| Compound | Symmetry | Case | Theory | Remark | Result |
|---|---|---|---|---|---|
| W3IrPt2 | P4/mmm | - | DFT-PBEsol | - | elastic constant C$_{44}$ 215.2 GPa; orientationally averaged unscreened plasma frequency 5.599 eV; ω$_p$ (basal plane) 6.298 eV; intraband plasma frequency ω$_p$ (E ∥ c) 3.835 eV; mean ρ$_0$ × λ over crystal directions 9.224 10⁻¹⁶ Ω m²; (ρλ)_ab 7.471 10⁻¹⁶ Ω m² |
| barium disulfide | Immm, #71 | +2.4% equibiaxial strain in (010) | DFT-HSE06 | - | frequency of the lowest Γ-point optical mode (negative values denote imaginary frequencies) 98.51 cm^-1 |
| ZrCo$_2$As$_2$ | I4/mmm, #139 | - | r2SCAN+rVV10 | - | near-Fermi-level density of states (DOS, window half-width ≈ 0.2 eV) 0.359 states/eV per atom; spin polarization P close to the Fermi level -14.85 %; maximum site-projected spin moment 0.768 Bohr magnetons |
| MnCu$_4$In | F$\bar{4}$3m, #216 | - | DFT-HSE06 | without LO-TO splitting | maximum zone-center phonon frequency (no LO-TO splitting) 303 cm^-1 |